(NH2 + H)/GaN(10-10) (one Ga-NH2 bond per top Ga, one N-H bond per top N), surface Ga atom (bonded to 3 N, and to C of the adsorbate; 1.7 Å below the adsorbate-free surface's top heavy atom) beside reacted CO (turned into CH2NO (with NH2 from the slab, on Ga)), coverage = 1.01/nm2 by r2SCAN+rVV10 (remark: other products may be lower) => shortest Ga–N bond 1.95 Å, length of the longest gallium–nitrogen bond 1.96 Å, Ga(surface)-C(adsorbate) bond distance 2.03 Å
baddeleyite-type hafnium oxide, Ta_Hf-Ba_Hf complex, energetically preferred configuration in each charge state by HSE06 hybrid DFT (remark: the spin is unsure; the pair may not be bound; not checked against measurements) => ε(2−/3−) − Ev 5.63 eV, pressure coefficient of the (-2/-3) charge transition level with respect to the valence band edge 26 meV/GPa, pressure coefficient of the depth of the (-2/-3) charge transition level below the conduction band edge -26 meV/GPa
Ni2Al3 [P-3m1], Mg migration by the vacancy mechanism, on Al's site, paired with a vacancy of Al, rich limits set by the pure elements or spontaneous vacancies, ignoring other compounds by r2SCAN meta-GGA (remark: this method missed its lab check; an upper bound; diffusion in real samples may be far faster) => activation energy of diffusion with equilibrium vacancies, Ni-rich 2.91 eV, activation energy of diffusion with equilibrium vacancies, Al-rich 3.97 eV
(001)-oriented polar orthorhombic HfO2 (space group Pca2_1) between short-circuited vanadium-terminated VN(111) electrodes, 8 cation layers, rock-salt VN strained to match the film, abrupt interfaces, single domain, polarization referenced to cubic fluorite by LDA on r2SCAN+rVV10 geometries (remark: not checked against measurements) => out-of-plane electric field Ez inside the film (negative if antiparallel to P) 2.8 MV/cm
a-GaZnO (Ga:Zn = 2:1), Ga atom (bonded to 4 O; 2.70 Å from the defect) at interstitial H (charge -1; as a hydroxyl; nearest metals Ga at 2.5 Å, Zn at 2.5 Å, Zn at 2.5 Å, Zn at 2.6 Å and Ga at 2.7 Å) by HSE06 on r2SCAN geometries (remark: such values missed their lab check; a learned potential made the glass; metals trap two of the electrons; includes a lasting rearrangement of the glass) => ⁷¹Ga quadrupole coupling constant (C_Q) 10.5 MHz
MoOF4(ads) → MoF4(ads) + O(ads) on Mo(110) at an Al precoverage of 14.3 nm⁻², simulation cell of 1.12 nm² in the surface plane by RPBE//rev-vdW-DF2 (remark: the barrier may be far too high, as the path may not begin at the reactant's lowest pose; the barrier may be far too high, as the top wasn't joined to the reactant; no saddle, as the path falls straight to the products) => E_max(proposed path) − E(gas-phase reactant) -1.28 eV
CH3CH2CH2N(CH3)CH3 on θ-CuAl2(101), Al/Cu termination by r2SCAN+rVV10//rev-vdW-DF2 (remark: the same calculation in rev-vdW-DF2 missed its lab check on binding energies) => Gibbs adsorption energy within the harmonic approximation at 200 °C and 10 Pa 0.00 eV, Gibbs adsorption energy within the harmonic approximation at 300 °C and 10 Pa 0.27 eV, Gibbs adsorption energy within the harmonic approximation at 400 °C and 10 Pa 0.53 eV
reaction of the F⁻ anion with In(OH)2(H2O)–NHIn(OH)2(H2O) (model compound for InN) that cleaves the In–N linkage in water, 3 additional explicit water molecules, 1 M etchant, pathway in which the metal first binds the incoming group by r2SCAN-D4/SMD//B3LYP-D4 (remark: this method missed its lab check; includes the metal's uptake of water; the metal may hold too few waters; forms with a further bridge, which can be much lower, were left out) => ΔGRC relative to isolated reactants (T = 25 °C) -37.7 kJ/mol, G_rel of the 1st TS (forming In–F bond, 25 °C, zero at separated reactants) -7.6 kJ/mol, ΔG of TS2 vs. separated reactants (In–N cleavage, 25 °C) 15.3 kJ/mol, Gibbs free energy of the product complex relative to the separated reactants at 25 °C -56.5 kJ/mol
Ru(acac)3 adsorbed on Ru(0001) precovered with 5.7 CO per nm², 1.59 nm² cell, acac: acetylacetonate by r2SCAN+rVV10//rev-vdW-DF2 (remark: the same calculation in rev-vdW-DF2 missed its lab check on clean surfaces) => E_ads (negative if bound) -3.67 eV, shift in adsorption energy vs. the clean surface (positive if weaker) 0.13 eV
MgZnSe2 [P-4m2], Ta on Mg's site, an ordered alloy by r2SCAN+rVV10 (remark: the spin is unsure) => Ta site-projected magnetic moment inside the PAW augmentation sphere, defect charge +1 1.29 μB, Ta site-projected magnetic moment inside the PAW augmentation sphere, defect charge 0 1.66 μB, Ta site-projected magnetic moment inside the PAW augmentation sphere, defect charge -1 1.24 μB
amorphous multicomponent oxide with In, Ga and Zn cations in a mole ratio of 1:1:2, Zn atom (bonded to 4 O; 2.43 Å from the defect) at interstitial H (charge -1; as a hydroxyl; nearest metals Ga at 2.3 Å, Zn at 2.4 Å, In at 3.0 Å, Ga at 3.1 Å and In at 3.1 Å) by r2SCAN meta-GGA (remark: such values missed their lab check; a learned potential made the glass; it may ionize in a larger cell; metals trap two of the electrons, and in HSE06 such forms are almost never as stable as charge +1) => nuclear quadrupole coupling constant C_Q of ⁶⁷Zn 11.6 MHz, quadrupolar asymmetry parameter ηQ 0.79
aqueous reduction half-cell reaction [VOF(OH)(H2O)3] + H⁺ + e⁻ ⇌ [VF(OH)2(H2O)3] by r2SCAN-D4/SMD//B3LYP-D4 with no outer waters (remark: the same calculation in ωB97M-V/SMD missed its lab check; the method's mean absolute error on like measurements is 0.26 V) => E° vs SHE 0.01 V